crystal  space group  system  theory  remark  net p spin on the atom (in its PAW sphere) [electrons]
m-ZrO₂  -  Sc incorporated on the Zr sublattice next to Ta incorporated on the Zr sublattice, charge -1, spin 1/2, about C1 symmetry, nucleus: O with 1 Ta at 2.02 Å and 2 Zr at 2.09 to 2.15 Å, 2.02 Å from the atom with the most spin  HSE  -  -0.001
cubic Y₂O₃  Ia-3  Bi incorporated on the Y sublattice, charge -3, spin 1/2, on the Y site with 6 O at a mean 2.28 Å, about C1 symmetry, nucleus: O with 3 Y at 2.13 to 2.37 Å and 1 Bi at 2.41 Å, 2.41 Å from the atom with the most spin  HSE  this charge is never the stable one  0.044
antiferrodistortive SrTiO₃  -  Ru incorporated on the Ti sublattice, charge +2, spin 1, about C1 symmetry, nucleus: O with 1 Ru at 1.86 Å, 1 Ti at 2.16 Å and 2 Sr at 2.70 to 2.74 Å, 1.86 Å from the atom with the most spin, mean of 2 alike  HSE  some of the distortion may be the host's own  0.071
BN  F-43m  C incorporated on the B sublattice next to Mg incorporated on the B sublattice, charge -1, spin 1/2, about C1 symmetry, nucleus: N with 3 B at 1.49 to 1.50 Å, 2.09 Å from the atom with the most spin  HSE  this charge is never the stable one  0.125